PBE gives BaZrAu4Al4 (#99) (at p = 2 GPa) an a-axis lattice constant of 4.376 angstrom, a c-axis lattice parameter of 10.59 angstrom, a mass per unit volume of 9.210 g cm⁻³, a mean distance to the closest neighbouring atom of 2.677 angstrom, a distance from zirconium to the closest atom in its first coordination shell of 3.284 angstrom and a longest Zr–neighbour distance in the first coordination sphere of 3.320 angstrom.
PBEsol predicts that EuSrVO4 (#107) (uniaxial [100] strain of -1%) has a c-axis lattice parameter of 12.43 angstrom, a mass per unit volume of 6.681 g cm⁻³, a mean distance to the closest neighbouring atom of 2.066 angstrom, a distance from vanadium to the closest atom in its first coordination shell of 1.872 angstrom, a longest V–neighbour distance in the first coordination sphere of 2.041 angstrom and a mean transverse normal strain of 0.252 %.
MACE-MPA-0 (machine-learned potential) gives Li2TaAsO6 (#83) an elastic stiffness constant C44 of 86.17 GPa, a Poisson's ratio from the Hill-averaged bulk and shear moduli of 0.215, a polycrystalline longitudinal sound velocity of 7.193 km/s, a v_t (polycrystal) of 4.334 km/s and a Debye characteristic temperature from elastic data of 648.9 K.
LDA predicts that AsAl2B3N6 (#38) (remark: doubtful: it includes the strain energy of another functional's geometry) has a ΔE_f of -0.69 eV atom⁻¹.
LDA predicts that Cs2FBr (P4/mmm) (remark: doubtful) has a hole effective mass m_h* harmonically averaged over directions of 2.066 m₀.
LAK predicts that Pd3Ni3In2Sb2 (#25) has a calculated energy band gap of 0.00 eV.
PBEsol predicts that RuPtAgAl (#129) (remark: doubtful) has a net spin moment of 0.08 μB/atom.
MACE-MPA-0 (machine-learned potential) gives WNiAl2 (Fm-3m) a bulk modulus K of 185 GPa.